Sr3Ga3NbSi2O14 (P321) by r²SCAN → vibrational free energy at 50 K 73 meV/atom, vibrational free energy at 100 K 72 meV/atom, vibrational free energy at 200 K 62 meV/atom, vibrational free energy at 298 K 45 meV/atom, vibrational free energy at 600 K -41 meV/atom, vibrational free energy at 1000 K -209 meV/atom
K4HgP2 (R-3m) by r2SCAN+rVV10 → vibrational free energy at 50 K 22 meV/atom, vibrational free energy at 100 K 15 meV/atom, vibrational free energy at 200 K -12 meV/atom, vibrational free energy at 298 K -51 meV/atom, vibrational free energy at 600 K -213 meV/atom, vibrational free energy at 1000 K -489 meV/atom
KSbO3 (Fd-3m) by r²SCAN → vibrational free energy at 50 K 64 meV/atom, vibrational free energy at 100 K 62 meV/atom, vibrational free energy at 200 K 52 meV/atom, vibrational free energy at 298 K 35 meV/atom, vibrational free energy at 600 K -55 meV/atom, vibrational free energy at 1000 K -230 meV/atom
Rb3Sr2UO6 (C2/m) by r2SCAN+U → vibrational free energy at 50 K 41 meV/atom, vibrational free energy at 100 K 38 meV/atom, vibrational free energy at 200 K 21 meV/atom, vibrational free energy at 298 K -5 meV/atom, vibrational free energy at 600 K -126 meV/atom, vibrational free energy at 1000 K -345 meV/atom